{"compound": "amorphous InGaZnO4 cooled from the melt at 270 K/ps", "system": "Ga atom (with a share of the trapped electrons; neighbours O at 1.89, 1.90, 1.95 and 2.19 Å; nearest metal Zn at 2.60 Å; 3.64 Å from the defect) at an O vacancy holding one H (charge -1; as H on metal; the missing O was bonded to 2 In and 2 Zn; nearest metals Zn at 1.8 Å, In at 2.1 Å, Zn at 2.1 Å, In at 2.4 Å and Ga at 3.3 Å)", "method": "DFT (r2SCAN)", "remark": "such values missed their lab check; a learned potential made the glass; it may ionize in a larger cell; metals trap two of the electrons, and in HSE06 such forms are almost never as stable as charge +1", "quadrupole interaction constant C_Q of the ⁷¹Ga nucleus [MHz]": 17.4, "η (EFG)": 0.55}